Calculated properties

formula & space group & theory & density ρ [g/cm^3] & formation energy with respect to competing phases [meV atom⁻¹] & energy of cohesion [eV atom⁻¹] & density of states at the Fermi level [per eV per atom] & observed \\
\hline
wurtzite HgS & P63mc & r²SCAN+rVV10 & 7.54 & 44 & 2.11 & 0.00 & HgS (phase not stated): cohesive energy = 2.04 eV per atom (298 K); HgS (trigonal, red, P3121): density = 8.1 g/cm³ (293 K) \\